Computed values

| crystal | symmetry | case | theory | remark | result |
|---|---|---|---|---|---|
| CHNH adsorbed on Si-terminated TiSi(210) (axes b < c < a) | - | - | RPBE//rev-vdW-DF2 | the same calculation in rev-vdW-DF2 missed its lab check | reaction energy to form it from the gases CH₄, NH₃ and H₂ 1.94 eV |
| the gas-phase dissociative ionization e⁻ + TiCl(NH2)3 → TiCl(NH2)2⁺ + NH2 + 2 e⁻ | - | - | CCSD(T)//ωB97X-D3(BJ) | not checked against measurements; some of this molecule's thresholds have a large triples correction | thermodynamic threshold energy at 0 K 10.91 eV |
| As₂Se₃ | C2/m | Sn substituting for Se (Sn_Se), 4i Wyckoff site, 3 As neighbours, mean distance 2.64 Å | DD-RSH-CAM | a further charge may be stable; a charge may not be stable; this method missed its lab check | highest stable defect charge state 0.00 e; lowest stable net charge -2 e |
| SiH₃Br* on the Si-terminated hexagonal MoSi₂(10-11) surface | - | - | rev-vdW-DF2 | this method missed its lab check | adsorbate binding energy (negative = attractive) -0.40 eV; reaction energy to form it from the gases SiH₄, HBr and H₂ -1.13 eV |